{"compound": "K2NiF4-type C2S", "space_group": "I4/mmm, #139", "system": "(001) surface plane, thickness t = 17.4 Å", "method": "HSE06 hybrid DFT", "ionization potential (IP) [eV]": 4.79}
{"compound": "Hf2ZrNi4As4", "space_group": "I-42m", "method": "optB88-vdW", "remark": "doubtful: it includes the strain energy of another functional's geometry", "enthalpy of formation [eV per atom]": -0.65}
{"compound": "ZnTiN2 (zinc titanium nitride)", "space_group": "I-42d, #122", "system": "neutral interstitial F (F_i), 40-site supercell", "method": "r2SCAN meta-GGA", "remark": "doubtful: the moment doesn't fit the electron count, so bands are partly filled on this k-mesh", "total spin moment m_s of the cell [μ_B]": 0.752, "highest spin magnetic moment among all atomic sites [μ_B]": 0.076}
{"compound": "TiNbFe4", "space_group": "F-43m", "system": "Co substituting for Fe, 1 in 16", "method": "PET-OMat-S (machine-learned potential)", "substitution energy [eV]": 0.00}
{"compound": "BiPS", "space_group": "Pnma, #62", "method": "r2SCAN meta-GGA", "mean density of states in a window of roughly ±0.4 eV centred on E_F [states/eV per atom]": 0.097}
{"compound": "CaAg5In", "space_group": "I-4m2", "system": "neutral In vacancy, 28-atom cell", "method": "DFT-LDA", "mean density of states in a window of roughly ±0.4 eV centred on E_F [states/eV per atom]": 0.350}
{"compound": "NaCaTa2N4", "space_group": "P2/m", "method": "DFT (PBEsol)", "theoretical energy band gap [eV]": 0.00}
{"compound": "MgZr3Pt2PdIn2", "space_group": "Cm, #8", "method": "HISS", "mean density of states in a window of roughly ±0.4 eV centred on E_F [states/eV per atom]": 0.306}
{"compound": "Ga5Al2As5Sb2", "space_group": "Cm, #8", "system": "neutral Sb-site vacancy (V_Sb) (next to 3 Al and 1 Ga), 42-site supercell", "method": "r2SCAN meta-GGA", "average outward displacement of the defect's nearest neighbors [Å]": -0.275, "maximum displacement of a host atom from its unrelaxed position [Å]": 0.514}
{"compound": "SrGeN2", "space_group": "P21/c", "system": "(001) surface, 10.5 Å film", "method": "r2SCAN meta-GGA", "theoretical energy band gap [eV]": 1.80}
{"compound": "SnGe2Si5", "space_group": "P-42m", "system": "neutral Sn interstitial, 32-atom cell, from the pure elements", "method": "DFT (PBEsol)", "remark": "doubtful: a label or description may not fit the structure that was computed", "energy of formation [eV]": 3.46}
{"compound": "Cu6Zn3Sn3S8Se4", "space_group": "Cm", "method": "HSE06 hybrid DFT", "theoretical maximum gap around the Fermi energy [eV]": 1.017, "theoretical electronic gap between occupied and empty levels [eV]": 1.017}
{"compound": "Ca3Co4Ga2", "space_group": "C2/m, #12", "method": "r2SCAN meta-GGA", "mean density of states in a window of roughly ±0.2 eV centred on E_F [states/eV per atom]": 0.416, "near-E_F spin polarization [%]": -1.20, "highest spin magnetic moment among all atomic sites [μ_B]": 1.506}
{"compound": "La2Pd3TiGe4", "space_group": "C222", "system": "Pt substituting for Pd (5-fold site), 1 in 9", "method": "r2SCAN meta-GGA", "mean density of states in a window of roughly ±0.4 eV centred on E_F [states/eV per atom]": 0.455}
{"compound": "Sc2Se2Te", "space_group": "Immm, #71", "method": "HSE06 hybrid DFT", "theoretical energy band gap [eV]": 1.45}
{"compound": "Mo3VS6Se2", "space_group": "P3m1, #156", "system": "neutral S-site vacancy (v_S) (site 3 of 6), relative to the pure elements, supercell of 36 atoms", "method": "r2SCAN meta-GGA", "remark": "doubtful: it includes the strain energy of another functional's geometry", "energy of formation [eV]": 3.11}
{"compound": "Cs2Na3LiAs2", "space_group": "Pm, #6", "system": "Pb-for-Na substitution (Pb_Na) (next to 3 As, 1 Li and 2 Na), 1 of 12 replaced", "method": "HSE06 hybrid DFT", "remark": "doubtful: the moment doesn't fit the electron count, so bands are partly filled on this k-mesh", "theoretical maximum gap around the Fermi energy [eV]": 0.696, "theoretical electronic gap between occupied and empty levels [eV]": 0.000, "total spin moment m_s of the cell [μ_B]": 0.750, "highest spin magnetic moment among all atomic sites [μ_B]": 0.141}
{"compound": "Bi2O2Te (bismuth oxytelluride)", "space_group": "I4/mmm, #139", "system": "S-for-Te substitution (S_Te), 1 of 5 replaced", "method": "DFT (PBEsol)", "substitution energy [eV]": -0.18}
{"compound": "K2BC3N3", "space_group": "Fdd2, #43", "method": "HSE06 hybrid DFT", "theoretical maximum gap around the Fermi energy [eV]": 4.414, "theoretical electronic gap between occupied and empty levels [eV]": 3.490}
{"compound": "ordered Ta0.5Nb0.5N", "space_group": "Imm2, #44", "method": "DFT (PBEsol)", "remark": "doubtful", "static dielectric constant ε_0": 25.2}
{"compound": "Sc5TiAs6", "space_group": "C2/m", "system": "(010) surface, 17.0 Å film", "method": "r2SCAN+SOC", "remark": "doubtful: it includes the strain energy of another functional's geometry", "γ_surf [J/m^2]": 1.41}
{"compound": "LaAg2Sn", "space_group": "P63/mmc, #194", "system": "(10-10) surface plane, thickness t = 12.4 Å", "method": "r2SCAN+SOC", "mean density of states in a window of roughly ±0.2 eV centred on E_F [states/eV per atom]": 0.562}
{"compound": "CaMgCo3O8", "space_group": "Cm", "method": "r2SCAN meta-GGA", "enthalpy of formation [eV per atom]": -1.77}
{"compound": "NiAgIn2", "space_group": "Imm2", "system": "(100) surface, 8.8 Å film", "method": "DFT (PBEsol)", "electron work function [eV]": 4.11}